Computed values

GGA-PBEsol gives triclinic AlIn4BP4As2 (P1, No. 1) a hole conductivity effective mass (directional harmonic mean) of 0.138 m_e and an excess enthalpy over a mechanical mixture of Cm In2BP2As and Cm In2AlP2As of 0.968 meV per atom.